First-principles data

formula, symmetry, method, result
MoHS, P21/m, r²SCAN+rVV10, number of electrons in occupied 4d states per Mo atom 5.2; occupied Mo 4d band center relative to the Fermi level -3.58 eV; number of electrons in occupied 1s states per H atom 1.1; occupied H 1s band center relative to the Fermi level -5.79 eV; number of electrons in occupied 3p states per S atom 4.2; occupied S 3p band center relative to the Fermi level -4.18 eV
orthorhombic ordered Ba₁.₅Sr₀.₅Sn, Ibam, r2SCAN, "number of electrons in occupied 5p states per Ba atom 6.0; barium 5p band centre (filled states only, valence band top at zero) -14.46 eV; number of electrons in occupied 5s states per Sn atom 1.7; tin 5s band centre (filled states only, valence band top at zero) -6.48 eV; number of electrons in occupied 5p states per Sn atom 4.4; tin 5p band centre (filled states only, valence band top at zero) -1.08 eV"